Simulation summary

HISS predicts that a Si dangling bond (backed by one Ge, one O and one Si) with B in place of the Si near the interface of HfO2/SiO2 on Si0.75Ge0.25(001) strained to Si (0.6 Å into the Si0.75Ge0.25 from interface 1, the upper (001) face of Si0.75Ge0.25 against SiO2) (remark: one site in one model; not checked against measurements) has a passivation reaction energy (negative if exothermic) exchanging atoms with α-rhombohedral B and Si (Fermi level at mid-gap of Si0.75Ge0.25) of -0.33 eV.